CuCdO2 (space group P21/c), start: HSE06 | spin-polarised G0W0 from HSE06 (with r2SCAN+U's spin-orbit coupling added) | fundamental gap from one-shot GW on top of HSE06 including spin–orbit effects: 2.01 eV | conduction band edge spin splitting (HSE06+G0W0 with SOC): 0.00 eV | onset of unoccupied d states measured from EC (G0W0+SOC, HSE06 starting point): 1.66 eV